First-principles data

According to a mean-field microkinetic model on optB88-vdW//rev-vdW-DF2 (worse than guessing on published processes), thermal ALD of Ru on Ru(0001) from Ru(PhEt)(chd), then chd (doses: 10 Pa for 2 s then 100 Pa for 10 s, with 5 s purges, PhEt: ethylbenzene, chd: 1,3-cyclohexadiene) (remark: this model missed its lab check; the model has no sink for the precursor's carbon, so any that stays limits growth; no growth of Ru, with solid C favoured; that may be false, as this functional puts deposition too far uphill; not yet steady) has a net Ru loading per cycle at T = 100 °C of 0.061 atoms/nm². According to a mean-field microkinetic model on rev-vdW-DF2 (worse than guessing on published processes), thermal ALD of RuSi on Ru/Si-terminated CsCl-type RuSi(110) from RuCp2, then SiH4, then H2 (doses: 10 Pa for 2 s then 100 Pa for 10 s then 100 Pa for 10 s, with 5 s purges) (remark: this model missed its lab check; growth from the precursor alone may be false; the model has no sink for the precursor's carbon, so any that stays limits growth; no growth of RuSi, with solid SiC favoured; that may be false, as this functional puts deposition too far uphill) has a net Ru loading per cycle at T = 100 °C of 0.00 atoms/nm², a net Si loading per cycle at T = 100 °C of 0.00 atoms/nm², a net Ru loading per cycle at T = 200 °C of 0.00 atoms/nm² and a net Si loading per cycle at T = 200 °C of 0.00 atoms/nm².